| Formula | Space group | Case | Method | Lowest optical phonon frequency at Γ (imaginary shown as negative) [cm^-1] |
|---|---|---|---|---|
| Pb2Fe2OS2F2 | I4/mmm | on the lattice of Ba2Fe2OS2F2 | DFT (PBEsol) | -70.27 |